DFT results

| Compound | Space group | System | Method | Remark | Result |
|---|---|---|---|---|---|
| zircon-type ZrSiO₄ | - | Au_Zr defect | r2SCAN with HSE06 band edges | such peaks were too low in GaN | emission peak energy for radiative electron capture in charge state -1 2.58 eV |
| cubic ordered AlSb₀.₇₅As₀.₂₅ | P4̄3m, #215 | Nb_Al defect, ordered alloy | r2SCAN+rVV10 with HSE06 band edges | such peaks were too low in GaN | emission peak energy for radiative electron capture in charge state +1 1.01 eV |